Calculated properties

formula	space group	system	method	remark	result
bulk Y2O3 crystal	Ia-3	etch reaction 1/2 Y2O3(s) + 3 HCl(g) + 2 CO(g) → YCl3(CO)2(g) + 1.5 H2O(g)	HSE06-D3(BJ)//r2SCAN+rVV10	only r2SCAN+rVV10 has a lab check's verdict	overall reaction energy per atom removed 0.05 eV
V_O in amorphous In-Ga-Zn-O (In:Ga:Zn = 1:3:2 at. ratio)	-	sample mean, EF at the conduction-band edge, referenced to ½O2	HISS	a learned potential made the glass; not checked against measurements	E_f at the most stable site (q = +2) 3.70 eV; E_f at the most stable site (q = 0) 2.98 eV
gas-phase dissociative ionization e⁻ + SbH2(NEtMe) → SbH2⁺ + NEtMe + 2 e⁻	-	-	CCSD(T)//ωB97X-D3(BJ)	not checked against measurements	0 K thermochemical limit for the reaction 10.65 eV
parkerite-type Ni3Bi2Se2	-	DFT structure at the r2SCAN level, a axis longest and c shortest	DFT (r2SCAN)	-	vF (Fermi-surface average) 5.98 ×10⁵ m/s
Ca2Rh5B4	Fmmm	structure optimized with r2SCAN, axes chosen so that c > b > a	r2SCAN + SOC + Boltzmann transport with a constant mean free path	not checked against measurements	orbital contribution to the transverse MR ratio (3-axis avg., B·λ = 100 T·nm) 1.4 %; orbital contribution to the transverse MR ratio (3-axis avg., B·λ = 1000 T·nm) 37 %; three-axis-averaged longitudinal orbital magnetoresistance at Bλ = 100 T·nm 0.70 %; three-axis-averaged longitudinal orbital magnetoresistance at Bλ = 1000 T·nm 17 %
gaseous diisopropylamine (HNiPr2)	-	N atom (bonded to H and 2 C), free molecule	r2SCAN on r2SCAN+rVV10 geometries	-	initial-state Bader charge of N (no core hole) -1.13 e; N Bader charge (core-hole state, incl. hole charge) -1.16 e
wurtzite GaN alloyed with Be and Zr at 8.33% and 8.33% of the cation sites, respectively	-	zero pressure, one Ga40Be4Zr4N48 SQS	DFT (LDA)	not checked against measurements	cell parameter a 3.162 Å; unit-cell parameter c 5.113 Å
Al7BN8	Cm	hydrogen on the nitrogen site (H_N), ordered alloy, substitution at a 2a site surrounded by 1 boron and 3 aluminum atoms on average 1.83 Å away, atoms exchanged with the pure elemental phases	r2SCAN with HSE06 band edges	not checked against measurements	E_form (EF at midgap) 3.66 eV; stable charge state q at midgap EF 2 e
the reaction Mo(N(CH3)2)2* → Mo(CH3NCH2)(N(CH3)2)* + H* on Mo(321)	-	-	r2SCAN+rVV10//rev-vdW-DF2	the same calculation in rev-vdW-DF2 missed its lab check	activation energy (Ea) relative to the adsorbed reactant state 0.59 eV
gas-phase reaction MoCp2H2 + NH3 → MoCp2H(NH2) + H2	-	-	transition-state theory on r2SCAN-D4//PBE0-D3(BJ)	not checked against measurements; the barrier from the reactants' complex may be much higher	log10 of the pseudo-first-order rate constant in s⁻¹ at 100 Pa of co-reactant and 200 °C -23.1; log10 of the pseudo-first-order rate constant in s⁻¹ at 100 Pa of co-reactant and 300 °C -18.5; log10 of the pseudo-first-order rate constant in s⁻¹ at 100 Pa of co-reactant and 400 °C -15.2
aqueous-phase, H2PO4⁻-mediated Si–N hydrolysis of the SiN_x cluster model Si(NHSiH3)3-NH2	-	associative attack at 1 molar etchant, with 3 more water molecules included explicitly	r2SCAN-D4/SMD//B3LYP-D4	this method missed its lab check	G(reactant complex) − G(separated reactants) at 25 °C 8.2 kJ mol⁻¹; Gibbs free energy of the first transition state (Si-O bond formation and H transfer) relative to the separated reactants at 25 °C 33.2 kJ mol⁻¹; Gibbs free energy of the intermediate (adduct) relative to the separated reactants at 25 °C 0.9 kJ mol⁻¹; Gibbs free energy change from the separated reactants to the product complex at 25 °C -60.4 kJ mol⁻¹
HfO2:La,F (Pbcn, La cation fraction 6.25%, F anion fraction 3.12%)	-	zero pressure, one Hf30La2O62F2 SQS	r2SCAN+rVV10	-	average volume per cation 37.15 Å^3
gaseous CoF(CO)3	-	name: tricarbonylfluorocobalt	ωB97X-D3(BJ)	a ground state's spin is unsure	distance between Co and F 1.804 Å; central atom–ligand distance d(Co–C) 1.917 Å; C–Co–C interatomic angle 99 °; minimum C-Co-F angle 118 °; max. bond angle C-Co-F 119 °
cyclo[CH2CH2CH2CHCHCH] adsorbed on Si-terminated TiSi(210) (axes b < c < a)	-	-	rev-vdW-DF2	-	nearest-neighbour C_ads–Ti_surf distance 2.45 Å; nearest-neighbour C_ads–Si_surf distance 2.03 Å; longest intra-adsorbate C-C bond length 1.53 Å
an extra Cl atom in amorphous Ti35Si22N43	-	mean over cells, most stable site half filled in equilibrium with ideal Cl2 gas	PBEsol on rescaled r2SCAN geometries	not checked against measurements; a most stable site has a host atom moved to another place, and a lower one may have been missed; the glass itself settled at a site, which makes this unsure; a learned potential made the glass	log₁₀(P_gas/1 bar) at T = 25 °C -41.5; log₁₀(P_gas/1 bar) at T = 100 °C -31.4; log₁₀(P_gas/1 bar) at T = 400 °C -13.5
zinc-blende GaSb	F-43m	interstitial N	hybrid DFT (HSE06)	an unsure finite-size correction; a lower state may be missing; spin-orbit coupling matters here, and is left out; this method missed its lab check	ε(0/-1) − Ev 0.36 eV; Ec − ε(0/-1) 0.52 eV
a-SiO2 with a low mass density	-	reaction Si-O + HF → Si-F + H-O of one molecule with one Si-O bond, for one representative 1.62 Å Si–O bond, attacked Si coordinated by 4 O, leaving O by 2 Si, Si–O–Si angle 125°	PBE0-D3(BJ) on r2SCAN+rVV10 geometries	the same calculation in r2SCAN+rVV10 missed its lab check on reaction energies; the glass is a bond-switching model; the attacked bond doesn't fully break	product-state energy with the free molecule plus empty glass as the zero of energy (negative = more stable) 0.72 eV
thermal ALD of Ir on Ir(111) from Ir(EtCp)(CO)2, then chd	-	doses: 10 Pa for 2 s then 100 Pa for 10 s, with 5 s purges, chd: 1,3-cyclohexadiene	a mean-field microkinetic model on r2SCAN+rVV10//rev-vdW-DF2 (worse than guessing on published processes)	this model missed its lab check; the precursor already loosens a ligand as it lands; the model has no sink for the precursor's carbon, so any that stays limits growth; no growth of Ir, with solid C favoured; that may be false, as this functional puts deposition too far uphill	net areal density of Ir atoms added per cycle at 200 °C 0.00 atoms/nm²; net areal density of Ir atoms added per cycle at 300 °C 0.11 atoms/nm²
wurtzite GaN with Sr on 8.33% of the cation sites and Ti on 8.33% of the cation sites	-	stress-free, one quasi-random Ga40Sr4Ti4N48 cell	hybrid DFT (HSE06)	not checked against measurements	cell parameter a 3.260 Å; unit-cell parameter c 5.241 Å
gas-phase reaction AlMe2(OtBu) → AlMe2(OH) + Me2C=CH2	-	-	CCSD(T)//PBE0-D3(BJ)	not checked against measurements	one-step enthalpy of the transition state relative to the reactants at 298 K 260.6 kJ mol⁻¹
Al(CH3)2Cp adsorbed on Al-terminated θ-CuAl2(001)	-	-	detailed balance with unit sticking on rev-vdW-DF2	this method missed its lab check on binding energies	log10 k_des (s⁻¹) at 200 °C 9.2; log10 k_des (s⁻¹) at 300 °C 11.0; log10 k_des (s⁻¹) at 400 °C 12.3
reaction NbH2(Cp)* → NbH(Cp)* + H* on Si-terminated NbSi2(10-12)	-	-	RPBE//rev-vdW-DF2	the surface itself rearranges	activation energy (Ea) relative to the adsorbed reactant state 0.07 eV
a-Si3N4 with 4.3 NH2/nm² and 4.3 NH/nm²	-	etch step (*N)3Si(NH2) + HCl(g) → (*N)2SiCl(NH2) + *NH (HCl breaking the Si-N back bond), reacting Si initially has N nearest neighbors at 1.72, 1.75, 1.77 and 1.77 Å and loses its bond to the one at 1.77 Å, 1.16 nm² cell	r2SCAN+rVV10	its edge-sharing tetrahedra may be unusually reactive; one patch of a glass that a learned potential made; one site of one small amorphous model; the surface is metastable, as it has a lower form	ZPE correction to the reaction energy (separated reactants → product) 0.16 eV
hydroxylated m-HfO2(-111) with terminal and bridging OH coverages of 2.3 and 2.3 nm⁻²	-	Si atom (in C2H7OSi; bonded to O and 2 C, and to O of the surface) of the adsorbed product of the step O-SiMe2(NMe2)* + H2O → O-SiMe2(OH)* + HNMe2 (earlier: SiMe2(NMe2)2 binds at O-H and loses NMe2 as HNMe2), θ = 0.76 nm⁻²	r2SCAN ΔSCF on r2SCAN+rVV10 geometries	its lab check passed, but had no case like this; the product may have lower forms	binding energy Eb of the silicon 2p3/2 level with respect to the vacuum level of the surface without adsorbates (calibrated to one measured line) 106.61 eV
bare Ru(0001)	-	O atom (in CO; bonded to C) of reacted COS (split into CO (on Ru) and S (on Ru)), coverage 0.99 per nm²	r2SCAN on r2SCAN+rVV10 geometries	other products may be lower	initial-state Bader charge of O (no core hole) -1.14 e; O Bader charge (core-hole state, incl. hole charge) -0.72 e; number of electrons gained by the adsorbate on core-hole formation from Bader analysis, which overestimates the charge transfer 0.94
gaseous GeH(OH)3⁺	-	doublet, cation of: trihydroxygermane	ωB97X-D3(BJ)	-	central atom–ligand distance d(Ge–H) 1.509 Å; minimum Ge–O distance between central atom and ligand 1.709 Å; largest Ge–O separation between centre and ligand 1.822 Å; minimum H-Ge-O angle 113 °; max. bond angle H-Ge-O 126 °; minimum O-Ge-O angle 75 °
4H-carborundum	P6_3mc	boron–oxygen complex (B_Si–O_i), 4H polytype, charge 0, spin 1/2, on the hexagonal site of Si, about C1 symmetry, nucleus: Si with 4 C at 1.82 to 1.89 Å, 1.82 Å from the atom with the most spin, mean of 2 alike	hybrid DFT (HSE06)	the isotropic part lacks core polarization	isotropic hyperfine constant a(²⁹Si) 32.7 MHz; anisotropic ²⁹Si hyperfine constant b (A∥ = a + 2b) 0.92 MHz
diamond cubic elemental silicon	-	gold–oxygen complex (Au_Si–O_i), defect charge of +1	DFT (r2SCAN)	such values missed their lab check; one k-point can split like atoms by about 0.3 eV; the frozen core may make Si's shifts 10 to 20% too large	Si 2p initial-state CLS (binding-energy scale, perfect-crystal reference) of one atom at a distance of 3.9 Å from the defect centre 0.38 eV; Si 2p initial-state CLS (binding-energy scale, perfect-crystal reference) of one atom at a distance of 4.0 Å from the defect centre 0.38 eV; Si 2p initial-state CLS (binding-energy scale, perfect-crystal reference) of one atom at a distance of 4.7 Å from the defect centre 0.11 eV; Si 2p initial-state CLS (binding-energy scale, perfect-crystal reference) of one atom at a distance of 4.8 Å from the defect centre 0.20 eV; Si 2p initial-state CLS (binding-energy scale, perfect-crystal reference) of one atom at a distance of 5.0 Å from the defect centre 0.35 eV
H2O2-mediated oxidation of the Si–Si bond of Si(GeH3)2(OH)-SiH3 (a molecular model of SiGe) in water	-	3 additional explicit water molecules, 1 M etchant, stepwise oxidation	ωB97M-V/SMD//B3LYP-D4	this method missed its lab check; in ωB97M-V/SMD it lies below a neighboring minimum, so is no barrier from that side	Gibbs free energy of the first transition state (Si-O bond formation and H transfer) relative to the separated reactants at 25 °C 73.2 kJ mol⁻¹
gas-phase reaction BiH2(SMe) → BiH2 + SMe	-	-	CCSD(T)//PBE0-D3(BJ)	not checked against measurements	BDE at 298 K 205.4 kJ mol⁻¹
the reaction AlH3F* → AlH3* + F* on Al/Rh-terminated RhAl(110)	-	-	r2SCAN+rVV10//rev-vdW-DF2	this method puts whole depositions too far uphill	reaction energy relative to isolated adsorbed species, without coadsorbate interactions 1.06 eV
diamond (carbon)	-	chlorine interstitial defect (Cl_i), in the lowest-energy configuration along its migration path	hybrid DFT (HSE06)	the same calculation in r2SCAN missed its lab check	relaxation volume of the defect with charge +1, electron chemical potential at the VBM 17.7 Å^3; defect relaxation volume in charge state +1 at EF = E_CBM 18.6 Å^3